r2SCAN meta-GGA gives SrCuSi$_{4}$O$_{10}$ [P4/ncc, no. 130] (at 300 K) a median free path (heat carriers) of 2.3 nm and a median lifetime (heat carriers) of 1.1 ps.
r2SCAN meta-GGA gives Sr$_{3}$Co(CN)$_{3}$ [P6$_{3}$/m, no. 176] (at 300 K) a median free path (heat carriers) of 19 nm.
r²SCAN+U predicts that Co(VO)$_{2}$(PO$_{4}$)$_{2}$·4H$_{2}$O [P$\bar{1}$, no. 2] (at 300 K) has a median free path (heat carriers) of 8.5 nm and a median lifetime (heat carriers) of 3.6 ps.
r2SCAN meta-GGA predicts that monoclinic CdSO4·H2O [P2_1/c, monoclinic] (at a temperature of 300 K) has a median free path (heat carriers) of 18 nm.
r²SCAN+U predicts that CuCrF6 [R-3] (at 300 K) has a median free path (heat carriers) of 30 nm, a median speed (heat carriers) of 3.6 km/s and a median lifetime (heat carriers) of 7.5 ps.
r2SCAN meta-GGA predicts that Ga2TiO5 [C2/c] (at 300 K) has a median free path (heat carriers) of 4.0 nm, a median speed (heat carriers) of 3.0 km/s and a median lifetime (heat carriers) of 1.2 ps.
r2SCAN meta-GGA predicts that Rb2SrP2O6 [C2/m] (at 300 K) has a median free path (heat carriers) of 5.9 nm.
r2SCAN meta-GGA predicts that calcite (CaCO$_{3}$) (at 300 K) has a median free path (heat carriers) of 5.4 nm and a median lifetime (heat carriers) of 1.8 ps.
r²SCAN+U predicts that AgNi(SO$_{4}$)$_{2}$ [P$\bar{1}$, no. 2] (at 300 K) has a median free path (heat carriers) of 4.6 nm and a median lifetime (heat carriers) of 2.6 ps.
r2SCAN meta-GGA gives yttrium gallium garnet (Y$_{3}$Ga$_{5}$O$_{12}$) (at 600 K) a median free path (heat carriers) of 50 nm, a median speed (heat carriers) of 3.7 km/s and a median lifetime (heat carriers) of 14 ps.
r2SCAN meta-GGA predicts that AgAlSi$_{3}$O$_{8}$ [P$\bar{1}$, no. 2] (at 300 K) has a median free path (heat carriers) of 1.5 nm and a median lifetime (heat carriers) of 0.85 ps.
r2SCAN meta-GGA gives BaP$_{2}$O$_{6}$ [P2$_{1}$/c, no. 14] (at 600 K) a median free path (heat carriers) of 1.5 nm and a median lifetime (heat carriers) of 1.1 ps.